Computed values

Task: estimate the DFT-HSE06 result for interstitial H near the interface of pseudomorphic Al0.25Ga0.75N on GaN(0001) (5.0 Å into the Al0.25Ga0.75N from interface 1, the Ga face, (0001), of GaN against Al0.25Ga0.75N, bonded to 1 Ga + 1 N at charge +1, bonded to 1 Al + 2 Ga at charge -1) (remark: one site in one model).
Answer: integrated spin density in charge state -1 0.00 μ_B, shortest interatomic distance from the H atom to a bonded neighbour, Al, charge state -1 1.766 Å and intrinsic atomic orbital (IAO) partial charge of H in charge state -1 -0.27 e

Task: estimate the HSE06 on r²SCAN geometries result for an O atom (bonded to 2 In, 1 Ga and 1 Zn; 3.07 Å from the defect) at an O vacancy holding one H (charge -1; as H on metal; the missing O was bonded to 2 In, 1 Ga and 1 Zn; nearest metals In at 1.3 Å, In at 2.1 Å, Ga at 2.3 Å, Zn at 2.7 Å and Ga at 3.4 Å) in amorphous InGaZnO4 quenched at 3 K/ps (remark: such values missed their lab check; a learned potential made the glass; metals trap two of the electrons, and in HSE06 such forms are almost never as stable as charge +1).
Answer: ¹⁷O quadrupole coupling constant (C_Q) -3.08 MHz

Q: What does B2GP-PLYP-D3(BJ)//ωB97X-D3(BJ) give for the gas-phase dissociative ionization e⁻ + InCl3(OMe2) → InCl3⁺ + Me2O + 2 e⁻ (remark: not checked against measurements)?
A: The thermodynamic threshold (T = 0 K) is 12.08 eV.

Task: estimate the rev-vdW-DF2 result for the band of the bend of CH bonded to two C and Hf (the 2nd highest in wavenumber of 5 such; 3 modes per cell) at the reacting site after the step N-H* + Hf(MeCp)2Me(OMe) → N-Hf(MeCp)2(OMe)* + CH4 on β-Si3N4(0001) with 6.0 NH2 and 6.0 NH per nm² (1.5 nm² cell) (remark: such values missed their lab check in r2SCAN+rVV10; the product may have lower forms).
Answer: intensity-weighted average harmonic wavenumber 1228 cm-1

Task: estimate the RPBE//rev-vdW-DF2 result for the bond scission of adsorbed Ni(PF3)3 that gives Ni(PF3)2* and PF3* on the Si-terminated (111) surface of NiSi2 (remark: the saddle has no imaginary mode on a rigid slab).
Answer: activation energy from the adsorbed reactant 0.19 eV

Task: estimate the DFT-HSE06 result for aluminum-site zinc next to a nitrogen-site vacancy (Zn_Al–V_N) in w-AlN (in its lowest form at each charge) (remark: not checked against measurements).
Answer: CTL (+2/+1) referenced to the valence band edge, cell volume changed hydrostatically by -1.5% 1.286 eV, CTL (+2/+1) referenced to the valence band edge, cell volume changed hydrostatically by +1.5% 1.471 eV, (+2/+1) charge transition level above the VBM at -2% biaxial strain in the (001) plane 1.303 eV, (+2/+1) charge transition level above the VBM at +2% biaxial strain in the (001) plane 1.439 eV, defect level E(+2/+1) − Ev in the most stable orientation, uniaxially stressed along [100] to -1% strain 1.377 eV and defect level E(+2/+1) − Ev in the most stable orientation, uniaxially stressed along [100] to +1% strain 1.398 eV

Task: estimate the vdW-DF2 result for Ni(PF3)4 adsorbed on bare Cu(111) (coverage 1.14 per nm², intact) (remark: the same calculation in r2SCAN+rVV10 missed its lab check; at best metastable, as a reacted form is lower in r2SCAN+rVV10).
Answer: electronic adsorption energy ΔE_ads, exothermic negative -0.53 eV

Q: What does DFT-r2SCAN give for an In atom (bonded to 6 O; 2.67 Å from the defect) at interstitial H (charge -1; as a hydroxyl; nearest metals In at 2.3 Å, In at 2.7 Å, Zn at 2.8 Å, In at 2.8 Å and Zn at 3.0 Å) in amorphous InZnO_x (In/Zn = 1/1) (remark: not checked against measurements; a learned potential made the glass; it may ionize in a larger cell; metals trap two of the electrons, and in HSE06 such forms are almost never as stable as charge +1; includes a lasting rearrangement of the glass; without the cell's charged background, about 0.2 eV higher per unit of positive charge; with the core hole its sign may differ)?
A: The initial-state In 1s core-level binding energy shift relative to the In average in the defect-free film is 0.18 eV and the In 1s binding energy shift without final-state effects, relative to the same atom in the absence of the defect is 0.07 eV.

Task: estimate the RPBE//r²SCAN+rVV10 result for the etch step (*O)2Si(OH)2 + H3PO4(g) → (*O)Si(OH)2(OPO(OH)2) + *OH (H3PO4 breaking the Si-O back bond; once the site has reacted with 1 H2O) on OH-terminated α-cristobalite SiO2(101) (4.9 single silanols/nm²) (1.63 nm² cell) (remark: not checked against measurements).
Answer: binding energy of the reactant on the surface before reaction (negative if bound) -0.70 eV, reaction energy with the separated reactants as the zero of energy 0.10 eV and energy change of reaction from isolated reactants to product, best site found -0.30 eV

Q: What does DD-RSH-CAM give for interstitial N in cubic SrTiO3 in Pm-3m (remark: this charge state isn't settled)?
A: The N–O nearest-neighbour bond length for charge +3 is 1.23 Å, the N–O nearest-neighbour bond length for charge +2 is 1.33 Å, the N–O nearest-neighbour bond length for charge 0 is 1.30 Å and the N–O nearest-neighbour bond length for charge -1 is 1.41 Å.

Task: estimate the PBE0-D3(BJ) on r²SCAN+rVV10 geometries result for the reaction Si-N + HBr → Si-Br + H-N of one molecule with one Si-N bond in non-crystalline Si2N2O (at one 1.78 Å bond picked as typical, with the attacked Si bonded to 1 O and 3 N, and the leaving N to 3 Si at angles of 123° and 123° to the bond) (remark: a learned potential made the glass).
Answer: calculated band gap at Γ of the host cell before the molecule is added 5.38 eV

Task: estimate the r²SCAN+rVV10 result for a shorted capacitor of wurtzite AlN (0001) between Mo(111) electrodes (8 cation planes thick, bcc Mo strained to fit the film, abrupt single-domain model, planes counted from the interface that the polarization points away from) (remark: not checked against measurements; an electrode reconstructed).
Answer: N(EF) in cation plane 1 0.0047 per eV per cation, N(EF) in cation plane 2 0.00048 per eV per cation, N(EF) in cation plane 3 5e-05 per eV per cation, N(EF) in cation plane 4 1.1e-05 per eV per cation, N(EF) in cation plane 5 5.9e-05 per eV per cation and N(EF) in cation plane 6 0.00046 per eV per cation

Q: What does DFT-r2SCAN give for Pbca Hf0.5Zr0.5O2 doped with 6.25% Sc on the cation sublattice, with 1.56% charge-compensating plus 1.56% uncompensated vacancies on the O sublattice (stress-free, one quasi-random Hf15Zr15Sc2O62 cell) (remark: not checked against measurements)?
A: The calculated bandgap (counting any defect levels) is 1.56 eV.

Q: What does r²SCAN+rVV10 give for the reaction C2H5* + H2 → C2H6 + H* at a full inhibitor layer of iodoethane (bound by EtI + H* → C2H5* + HI; 4.5 per nm²) on amorphous Al2O3 with 7.2 OH per nm² (1.11 nm² cell) (remark: one patch of a glass that a learned potential made; the slab has a lower form)?
A: The Bader partial charge on the reacting O atom in the transition-state structure is -1.35 e and the Bader partial charge on the reacting C atom in the transition-state structure is 0.11 e.

Task: estimate the ωB97X-D3(BJ) result for gaseous AlMe2(OiPr)⁻ (doublet, anion of: isopropoxodimethylaluminium (DMAI)) (remark: the ion is at best metastable).
Answer: zero point energy (ZPE) 4.580 eV

Task: estimate the ωB97M-V/SMD//B3LYP-D4 result for the cleavage of the Ge-H bond in Ge(GeH3)2(OH)-H (Ge cluster model) by aqueous HF2⁻ (3 further explicit waters, etchant at 1 mol/L, associative path) (remark: this method missed its lab check; ωB97M-V's barriers for Ge and SiGe are far above those from measured etch rates).
Answer: maximum Gibbs energy rise from the reactants or any minimum to a later transition state at 25 °C 116.2 kJ/mol, log10(k_Eyring/s⁻¹) per bond at 25 °C with 1 mol/L etchant -7.6 and Eyring log(k2/M⁻¹ s⁻¹) per bond at 25 °C and infinite dilution -7.6

Q: What does CCSD(T)//ωB97X-D3(BJ) give for the gas-phase reaction SiH4 + HI → SiH3I + H2 (remark: the same calculation in ωB97M-V missed its lab check on activation energies; its basis overbinds saddles with such heavy atoms, so the barrier is probably too low)?
A: The H(TS) − H(separated reactants) at 298 K on the singlet (S = 0) surface is 164.7 kJ/mol.

Task: estimate the harmonic transition-state theory on RPBE//rev-vdW-DF2 result for BHCl2* dissociation to BCl2* + H* at the (110) surface of tungsten.
Answer: log10(k1/s⁻¹), forward step, T = 200 °C 9.0, log10(k1/s⁻¹), forward step, T = 300 °C 9.9, log10(k1/s⁻¹), forward step, T = 400 °C 10.5, common logarithm of the rate constant of the back reaction in s⁻¹ per site, at 300 °C and unit coverages 10.0 and common logarithm of the reaction probability per molecule striking the surface from the gas at 300 °C 0.0

Q: What does rev-vdW-DF2 give for the band of the antisymmetric deformation of CH3 bonded to Si (2 modes per cell) at the reacting site after the step SiH3CH3(g) → SiH2CH3* + H* (at the two atoms of one dimer (bare Si and bare Ge)) on clean 2×1-reconstructed Si(001) surface (2.4 nm² cell) (remark: not checked against measurements; the product may have lower forms)?
A: The infrared intensity I⊥ (per cell, field perpendicular to the surface plane) is 3.9 km/mol.

Q: What does RPBE//rev-vdW-DF2 give for AlH2(ads) on Al3Sc(111) with Al/Sc termination (remark: the same calculation in rev-vdW-DF2 missed its lab check; some starts fell apart, so it may be short-lived)?
A: The formation energy with respect to solid Al and gas-phase H2 is -0.22 eV.

Task: estimate the HSE06 on r²SCAN geometries result for an H atom (neighbours In at 1.79 Å (which has 4 O), In at 2.06 Å (5 O); nearest O at 2.49 and 2.63 Å) at interstitial H (charge -1; as H on metal; nearest metals In at 1.8 Å, In at 2.1 Å, Ga at 2.9 Å, In at 3.0 Å and Ga at 3.4 Å) in amorphous InGaZnO_x (In/Ga/Zn molar ratio 2/3/1) (remark: such values missed their lab check, which had only other elements; a learned potential made the glass; usually not the lowest form at this charge).
Answer: nuclear quadrupole coupling constant C_Q of ²H 0.065 MHz and electric-field-gradient (EFG) asymmetry η 0.11

Task: estimate the r²SCAN+rVV10 result for a stack of two antiparallel ZrSe2 monolayers slipping from the AbC AcB to the AbC BaC stacking sequence (at -2% biaxial strain, sites lettered from the bottom, anions in capitals) (remark: this method missed its lab check).
Answer: shear domain-wall width w from the Frenkel-Kontorova (FK) model 4.65 nm

Q: What does r²SCAN+rVV10 give for chlorine adatom on the clean IrO2 (110) surface (coverage 0.83 per nm²) (remark: the thin slab distorts)?
A: The shortest Cl(adsorbate)-Ir(surface) bond length is 2.26 Å.

Task: estimate the DFT-r2SCAN result for cubic AlRu in #221 (in tension along [100], other stresses relaxed).
Answer: energy relative to the unstrained structure at 1% tensile strain 1.0 meV atom⁻¹, energy relative to the unstrained structure at 2.5% tensile strain 5.9 meV atom⁻¹, energy relative to the unstrained structure at 5% tensile strain 22.5 meV atom⁻¹, energy relative to the unstrained structure at 7.5% tensile strain 48.4 meV atom⁻¹, energy relative to the unstrained structure at 10% tensile strain 82.4 meV atom⁻¹ and energy relative to the unstrained structure at 12.5% tensile strain 123.2 meV atom⁻¹

Task: estimate the binary-encounter-Bethe (BEB) theory on Hartree-Fock orbitals with an ωB97M-V threshold result for gaseous ZrCl3(Me-amd) (name: trichloro(N,N'-dimethylacetamidinato)zirconium) (remark: not checked against measurements; Hartree-Fock's electronic state may differ from DFT's).
Answer: maximum total EI cross section 25.9 Å² and electron energy at the ionization cross section maximum 76 eV

Task: estimate the DFT (LDA) result for the antipolar Pbca phase of ZrO2 with 6.25% Si substitution on the cation sublattice (clamped to the polar phase's (001) plane at +1% biaxial strain, in its own lowest orientation, one quasi-random Zr30Si2O64 cell) (remark: not checked against measurements).
Answer: smallest pseudocubic lattice constant 4.916 Å, middle pseudocubic lattice parameter 5.054 Å and long-axis lattice parameter of the pseudocubic cell 5.289 Å

Task: estimate the PBE0-D3(BJ)/SMD//B3LYP-D4 result for the aqueous oxidation of the Si-Si bond of SiH2(OH)-SiH(SiH3)2 (a cluster model of silicon) by HO2⁻ (3 further explicit waters, etchant at 1 mol/L, multistep oxidation) (remark: this method missed its lab check; the change with temperature is unreliable).
Answer: log10(k_Eyring/s⁻¹) per bond at 80 °C with 1 mol/L etchant 7.0

Task: estimate the optB88-vdW//rev-vdW-DF2 result for *H2O → *OH + *H on Mo(110) predosed with oxygen to 10.7 atoms nm⁻² (1.12 nm² cell) (remark: the same calculation in rev-vdW-DF2 missed its lab check on clean surfaces' barriers; the layer has a lower arrangement that the search missed; counts from the reactant's rearranged layer; any barrier to entering the layer is left out).
Answer: transition-state energy relative to the gas-phase reactant 0.01 eV

Task: estimate the B2GP-PLYP-D3(BJ)//ωB97X-D3(BJ) result for electron-impact ion-pair formation from gas-phase AlFI2 giving AlFI⁺ and I⁻ (remark: not checked against measurements).
Answer: thermodynamic threshold (T = 0 K) 8.19 eV

Task: estimate the DFT-r2SCAN result for an O atom (bonded to 4 Zn; 3.25 Å from the defect) at an O vacancy holding two H (charge +2; as one H on metal and a hydroxyl; the missing O was bonded to 3 In; nearest metals In at 2.1 Å, In at 2.2 Å, In at 2.9 Å, Zn at 3.5 Å and In at 3.6 Å) in amorphous In-Zn oxide (In:Zn = 1:5) (remark: not checked against measurements; a learned potential made the glass; without the cell's charged background, about 0.2 eV higher per unit of positive charge; with the core hole its sign may differ).
Answer: initial-state O 1s core-level binding energy shift relative to the O average in the defect-free film 0.22 eV and O 1s binding energy shift without final-state effects, relative to the same atom in the absence of the defect 0.15 eV

Q: What does RPBE give for a regular Ga-O bond near the interface of amorphous Al2O3 on β-Ga2O3(-201) (1.8 Å into the β-Ga2O3 from interface 1, total charge 0, reaction: Ga-O + H2 → Ga-H + H-O) (remark: one path at one site in one model; an end point may not be fully relaxed; the reactants have a lower arrangement; not checked against measurements)?
A: The EIS relative to neutral site + H2(g) is 2.65 eV.

Task: estimate the binary-encounter-Bethe (BEB) theory on Hartree-Fock orbitals with an ωB97M-V threshold result for gaseous YH3 (name: yttrium trihydride) (remark: not checked against measurements; Hartree-Fock's electronic state may differ from DFT's).
Answer: total electron impact ionisation cross-section at 10 eV 0.166 Å², total electron impact ionisation cross-section at 12 eV 1.16 Å², total electron impact ionisation cross-section at 15 eV 2.74 Å², total electron impact ionisation cross-section at 20 eV 4.56 Å², total electron impact ionisation cross-section at 30 eV 6.22 Å² and total electron impact ionisation cross-section at 50 eV 6.95 Å²